bilayer of WSSe (S-W-Se from the bottom) on MoSSe (Se-Mo-S from the bottom) with its upper layer shifted 1/6 of the cell's long diagonal from AbA AcA stacking, sites lettered from the bottom, anions in capitals, strained to a common lattice, AbA BaB is at 1/3 by r2SCAN+rVV10 (remark: not checked against measurements) -> energy relative to AbA BaB stacking 44.25 meV per unit cell, interlayer spacing between the facing atomic planes 3.435 Å, electrostatic potential step (vacuum above minus below) -1.0 mV
bilayer of H-MoSTe (Te-Mo-S from the bottom) on WSe2 midway between AbA BaB and AbA CbC stacking, stacking listed bottom to top, anions in uppercase, layers strained to a common in-plane lattice constant by HSE06-D3(BJ) on r2SCAN+rVV10 geometries (remark: not checked against measurements; sensitive to the layer spacing, which this method didn't relax) -> energy relative to AbA BaB stacking 55.18 meV per unit cell